Calculated properties

| Crystal | Symmetry | Case | Theory | Remark | Density of states within about 0.4 eV of the Fermi level [states/eV per atom] |
|---|---|---|---|---|---|
| NbMoSe4 | P-6m2 | neutral Mo-on-Se antisite (next to 3 Mo), 24-atom cell | DFT-LDA | - | 0.575 |
| Pt2GeSi | Pm | Al incorporated on the Si sublattice (next to 2 Ge and 6 Pt), 12.5% Al | r2SCAN meta-GGA | - | 0.236 |
| TaNbN | P3m1 | neutral H interstitial defect, 27-atom cell | DFT (PBEsol) | - | 0.419 |
| Pt4Si3Ge | Pm | Bi incorporated on the Si sublattice (site 3 of 3), under -3% of biaxial strain in the (001) plane (on the ordered crystal's own axes), 16.7% Bi | DFT (PBE) | - | 0.378 |
| Ti2Ni2In | P42/mnm | - | DFT (PBEsol) | - | 0.750 |
| Hf3Zr2N5 | R-3m | - | DFT-LDA | - | 0.308 |
| Zr4C3N | Pm-3m | - | DFT (PBE) | doubtful | 0.207 |
| NbMoS4 | P-6m2 | Ta incorporated on the Nb sublattice, 1 in 4 | DFT-LDA | - | 0.353 |
| Sn2WMoS8 | Pmm2 | - | r2SCAN+SOC | - | 0.321 |
| InBP2 | R3m | Te substituting for P (4-fold site), 1 in 14 | AM05 | - | 0.208 |
| SrAl2Si2 | P-3m1 | neutral Sr vacancy, 30-atom cell | DFT (PBEsol) | - | 0.256 |
| In2Ga4AsSb5 | Pm | - | DFT-LDA | doubtful | 0.077 |
| Si2CGe | P-4m2 | Al incorporated on the Si sublattice (next to 4 C), 25% Al | DFT (PBEsol) | - | 0.153 |
| In2GaTe3 | P-3m1 | I incorporated on the Te sublattice (next to 6 In), 1 in 12 | r2SCAN meta-GGA | - | 0.404 |
| Li2Ga2SiGe | P-4m2 | neutral Si monovacancy, 24-atom cell | optB88-vdW | - | 0.143 |
| HfNbCrN3 | P3m1 | - | DFT (PBEsol) | doubtful | 0.309 |
| MoTe2 | P21/m | As substituting for Te (site 2 of 4), 6.25% As | vdW-DF-cx | - | 0.357 |
| Sc6In2CN | Fm-3m | - | r2SCAN meta-GGA | - | 0.321 |
| NbMo2 | P-3m1 | - | SCAN | - | 0.551 |
| HfZrCN | R3m | P incorporated on the C sublattice, 1 in 7 | DFT-LDA | - | 0.243 |
| cubic perovskite BaNbO3 | Pm-3m | - | DFT (PBE) | doubtful | 0.270 |
| TaTi3Si3Ge | Pmm2 | In incorporated on the Ge sublattice, 1 in 4 | DFT (PBEsol) | - | 0.610 |
| TiNb3Al2C2 | P3m1 | - | DFT (PBE) | - | 0.359 |
| NbMoSe3Te | P3m1 | neutral interstitial Nb, 24-atom cell | rev-vdW-DF2 | doubtful: the average over energy may be far from the value at the Fermi level itself, and can even change the other way | 0.554 |